V_O defect in the interface region of a-HfO2 on a-InGaZn4O7 (6.7 Å into the amorphous InGaZn4O7 from interface 1, total charge +2, reaction: H in the O vacancy + H on a nearby anion → the vacancy + H2) was studied in HISS + transition-state theory with a kT/h prefactor (remark: one path at one site in one model; not checked against measurements), where its log10 of the zero-point-corrected reverse rate per second (at 125 °C) equals 6.9 and its log10 of the zero-point-corrected reverse rate per second (at 400 °C) equals 9.6.
a regular As-As bond near the interface of Al2O3 on As-terminated In0.5Ga0.5As(001) (1.2 Å into the In0.5Ga0.5As from interface 1, the upper As-terminated (001) face of In0.5Ga0.5As against Al2O3, total charge 0, reaction: among the atoms of As-As + HF, a step that breaks As-As, Al-O and F-H and forms As-As, As-H, Al-F and Al-F) was studied in RPBE + transition-state theory with a kT/h prefactor (remark: one path at one site in one model; a more direct path may be much lower; an end point may not be fully relaxed; not checked against measurements), where its log10 of the zero-point-corrected reverse rate per second (at 125 °C) equals -6.4 and its log10 of the zero-point-corrected reverse rate per second (at 400 °C) equals 1.7.